{"formula": "ZrTa4C5", "sg": "R-3m", "case": "at 5 GPa", "xc": "PBE", "change in volume [%]": -1.587}
{"formula": "Cd2Zn3SeTe4", "sg": "R3m", "case": "under 1 GPa", "xc": "r2SCAN", "change in volume [%]": -1.991}